Simulation summary

At the LAK on r²SCAN geometries level, an O atom (bonded to 1 In, 1 Ga and 2 Zn; 2.90 Å from the defect) at interstitial H (charge +1; as a hydroxyl; nearest metals Zn at 2.3 Å, Zn at 2.4 Å, Zn at 2.5 Å, In at 2.5 Å and In at 2.7 Å) in InGaZnO4 in the amorphous state (remark: such values missed their lab check; a learned potential made the glass) shows a C_Q (e²qQ/h) of ¹⁷O of -2.73 MHz. At the r2SCAN level, an O atom (bonded to 2 In and 1 Ga; 3.59 Å from the defect) at interstitial H (charge +1; as a hydroxyl; nearest metals Zn at 2.3 Å, Ga at 2.4 Å, Zn at 2.7 Å, In at 2.8 Å and Ga at 2.9 Å) in amorphous mixed oxide of indium, gallium and zinc in the atomic proportions 3:1:2 (remark: such values missed their lab check; a learned potential made the glass) shows a C_Q (e²qQ/h) of ¹⁷O of -3.27 MHz and an electric field gradient asymmetry parameter of 0.77. According to LAK on r²SCAN geometries, an O atom (bonded to 3 In and 1 Zn; 3.45 Å from the defect) at interstitial H (charge -1; as a hydroxyl; nearest metals Zn at 2.3 Å, Zn at 2.6 Å, Zn at 2.6 Å, Zn at 2.6 Å and Zn at 2.7 Å) in amorphous ternary oxide containing indium and zinc in a mole ratio of 1 to 2 (remark: such values missed their lab check; a learned potential made the glass; it may ionize in a larger cell; metals trap two of the electrons, and in HSE06 such forms are almost never as stable as charge +1) has a C_Q (e²qQ/h) of ¹⁷O of 2.24 MHz. At the r2SCAN level, an O atom (bonded to 1 In and 3 Zn; 3.54 Å from the defect) at interstitial H (charge +1; as a hydroxyl; nearest metals Zn at 2.3 Å, In at 2.6 Å, In at 2.7 Å, In at 2.9 Å and In at 2.9 Å) in amorphous In-Ga-Zn oxide (In:Ga:Zn = 2:1:1) (remark: such values missed their lab check; a learned potential made the glass) shows a C_Q (e²qQ/h) of ¹⁷O of 3.76 MHz and an electric field gradient asymmetry parameter of 0.48.